lithium thallium molybdenum fluoride (LiTlMoF6) (P312)
functional: DFT (PBEsol)
minimum optical phonon frequency ω_min at the Γ point (imaginary modes negative): 45.04 cm^-1

MgYPt2Al2 (P-3m1)
functional: DFT (PBEsol)
minimum optical phonon frequency ω_min at the Γ point (imaginary modes negative): 79.16 cm^-1

AuNa4IBrCl (P2/m), -0.8% uniaxial strain along [001]
functional: DFT (PBEsol)
minimum optical phonon frequency ω_min at the Γ point (imaginary modes negative): 30.72 cm^-1
mean clamped-ion dielectric constant: 3.782
mean long-wavelength refractive index: 1.945

Ta-Ti-Co compound TaTiCo6 (P4/mmm)
functional: DFT (PBEsol)
minimum optical phonon frequency ω_min at the Γ point (imaginary modes negative): 146.2 cm^-1
basal-plane resistivity due to electron-phonon scattering at 300 K: 14.08 micro-ohm cm
c-axis electron-phonon resistivity at 300 K: 15.38 micro-ohm cm
total EPC strength λ: 0.258
mean free path le of conduction electrons at 300 K: 6.636 nm

lithium gold hydride (LiAuH2) (R-3m), -2% uniaxial strain along [11-20]
functional: MACE-MPA-0 (machine-learned potential)
minimum optical phonon frequency ω_min at the Γ point (imaginary modes negative): 217.6 cm^-1

Nb-Rh-Al compound NbRhAl2 (P4/mmm)
functional: MACE-MPA-0 (machine-learned potential)
minimum optical phonon frequency ω_min at the Γ point (imaginary modes negative): 119.9 cm^-1

Sr-Au-Cd compound SrAu2Cd (R-3m)
functional: HSE06 hybrid DFT
minimum optical phonon frequency ω_min at the Γ point (imaginary modes negative): 54.19 cm^-1

1T-PtS2, +1.5% biaxial strain in the (10-10) plane
functional: optB88-vdW
minimum optical phonon frequency ω_min at the Γ point (imaginary modes negative): 280.5 cm^-1

TaZr3Ga2 (Fmm2)
functional: MACE-MPA-0 (machine-learned potential)
minimum optical phonon frequency ω_min at the Γ point (imaginary modes negative): 50.52 cm^-1

HfTi3C2N2 (P4/mmm)
functional: GFN1-xTB (tight binding)
minimum optical phonon frequency ω_min at the Γ point (imaginary modes negative): 153.5 cm^-1

ordered In2Se2.5S0.5 (Cm), -2.4% uniaxial strain along [010]
functional: rVV10
minimum optical phonon frequency ω_min at the Γ point (imaginary modes negative): 11.61 cm^-1

RuO4 (I-42m)
functional: HSE06+D3
minimum optical phonon frequency ω_min at the Γ point (imaginary modes negative): 80.28 cm^-1

In2BNP2 (Cm), -2.25% uniaxial strain along [001]
functional: DFT (PBEsol)
minimum optical phonon frequency ω_min at the Γ point (imaginary modes negative): 66.38 cm^-1

Al2In3AsSb4 (R3m)
functional: optPBE-vdW
minimum optical phonon frequency ω_min at the Γ point (imaginary modes negative): 25.32 cm^-1

SrGeS2 (Pm)
functional: PET-OMat-S (machine-learned potential)
minimum optical phonon frequency ω_min at the Γ point (imaginary modes negative): 87.82 cm^-1

zirconium vanadium carbide (ZrV3C4) (Pmmm)
functional: PET-OMat-S (machine-learned potential)
minimum optical phonon frequency ω_min at the Γ point (imaginary modes negative): 125.2 cm^-1